When the reaction W* + 3 CO(g) → W(CO)3(g) at the added W atom (originally bonded to 4 W) on W(110) slab with an adatom (1.77 nm² supercell) is calculated with rev-vdW-DF2//r²SCAN+rVV10 (remark: not checked against measurements), the overall reaction energy per atom removed is 0.25 eV. When an In atom (bonded to 5 O; to 6 O without the defect; 2.88 Å from the defect) at an O vacancy (charge +2; the missing O was bonded to 2 In and 2 Zn; nearest metals Zn at 2.2 Å, Zn at 2.2 Å, Ga at 2.7 Å, In at 2.8 Å and In at 2.9 Å) in amorphous multicomponent oxide with In, Ga and Zn cations in a mole ratio of 1:1:4 is calculated with r2SCAN meta-GGA (remark: such values missed their lab check, which had only other elements; a learned potential made the glass), the quadrupole coupling C_Q of ¹¹⁵In is 223 MHz and the field-gradient asymmetry η is 0.56.